Simulation summary

| formula | space group | system | functional | result |
|---|---|---|---|---|
| BaAuZn₂ | R3̄m | - | HISS+SOC | calculated band gap 0.0 eV |
| VWCN | P3m1 | uniaxial strain ∥ [112̄0]: +1.6% | DFT-r2SCAN | volume 10 Å³/atom |